vdW-DF-cx+U run on TiLaNSe2 (I212121) (remark: doubtful) finished: electronic density of states near the Fermi level (within about 0.2 eV) = 0.166 states/eV per atom
PBEsol run on Li2F (P-3m1), uniaxially strained by +1.6% along [11-20], zero transverse strain (remark: doubtful) finished: electronic density of states near the Fermi level (within about 0.2 eV) = 0.137 states/eV per atom